Simulation summary

Calculations on Ca₂PCl (R3̄m) with HSE06, on r²SCAN's cells yield a pressure derivative of the HSE06 energy gap of -87.1 meV per GPa.
With r²SCAN+U, we obtain for Mn₂MoO₅ (C2/m) an atomic volume of 15 A^3/atom.
With r2SCAN meta-GGA, we obtain for KNbWO₆ (P2) an enthalpy of formation of -2.6 eV atom⁻¹.
Calculations on RbFe2Br7 (C2) with r²SCAN with spin-orbit coupling in second variation yield a MCA constant K at the r²SCAN level of 0.04 MJ/m³, a magnetocrystalline anisotropy energy per magnetic atom (r2SCAN) of 0.043 meV and a μ_orb of the most magnetic atom (r2SCAN) of 0.057 Bohr magnetons.